- cubic scandium trialuminide (Pm-3m, No. 221), L1_2 structure, uniaxial tension along [221], all other stress components relaxed: DFT-r2SCAN transverse strain (perpendicular to the load and to [1-10], at 1% tensile strain) -0.1 %, transverse strain (perpendicular to the load and to [1-10], at 2.5% tensile strain) -0.4 %, transverse strain (perpendicular to the load and to [1-10], at 5% tensile strain) -0.7 %, transverse strain (perpendicular to the load and to [1-10], at 7.5% tensile strain) -1.1 %, transverse strain (perpendicular to the load and to [1-10], at 10% tensile strain) -1.9 %, transverse strain (perpendicular to the load and to [1-10], at 12.5% tensile strain) -2.5 %